Calculated properties

Within PBE, the TlScS2(11-20) surface (space group P63/mmc, no. 194) (5.7-Å-thick slab) is found to have an average nearest-neighbor distance of 2.608 angstrom, a slab thickness between the outermost nuclei of 5.324 angstrom and a smallest interatomic separation of 2.448 angstrom.